Within r2SCAN+rVV10, KNa7(C2O4)4 [P1] is found to have an average volume per atom of 12 A^3/atom.

Within r2SCAN+rVV10, La2PtSe2 [Pnma] is found to have a net magnetic moment μ of 0.0 μB per atom.

La11AgAl6B60 [P4/mmm] was studied in r2SCAN meta-GGA, where its net magnetic moment μ equals 0.0 μB per atom.

Within r2SCAN+rVV10, Sn2(OH)Cl2F3 [C2/m] is found to have an average volume per atom of 18 A^3/atom.

Zn5In4Ga4S17 [I-4] was studied in r2SCAN+rVV10, where its crystal density equals 4.07 g/cm³, its energy above the convex hull of competing phases equals 44 meV atom⁻¹ and its cohesive energy Ec equals 3.61 eV atom⁻¹.

Within r2SCAN meta-GGA, the (110) facet of DyUO4 [Fd-3m] (remark: 4f levels left out) is found to have an IP of 3.8 eV.

Within r2SCAN meta-GGA, CsLa24O36 [C2/m] is found to have an E_f of -3.6 eV atom⁻¹.

Within r2SCAN meta-GGA, the (10-13) surface of Pt2CuB [P63/mmc] (remark: perhaps lowered by a distortion) is found to have a surface energy σ of 1.4 J/m2.

LaMgSiO4F [C2/c] was studied in r2SCAN+U, at the excited state's structure, where its energy gap from the Ce³⁺ 5d level up to the bottom of the conduction band equals 1.20 eV.

ScGeSe3 [R-3] was studied in HSE06+D3, where its E_f equals -1.1 eV atom⁻¹.

bismuth oxide [Ia-3] was studied in HSE06 hybrid DFT, where its computed minimum direct band gap equals 2.72 eV. In the lab, Bi2O3 (β, tetragonal, P-421c) shows a band gap of 2.58 eV.

The (001) facet of CaY3CuAu3Si4 [Cmcm] was studied in r2SCAN meta-GGA, where its surface energy σ equals 1.4 J/m2.

epsilon-tricopper antimonide was studied in DFT (PBEsol), where its average volume per atom equals 14 A^3/atom.

The (110) surface of ZrAs [Cmcm] was studied in r2SCAN meta-GGA, where its surface energy σ equals 0.9 J/m2.

Within r2SCAN+rVV10, InGa6Se10 [R32] is found to have an E_f of -0.7 eV atom⁻¹.

ZnGa2SnN4 [Pc] was studied in HSE06 hybrid DFT, where its computed minimum direct band gap equals 2.18 eV.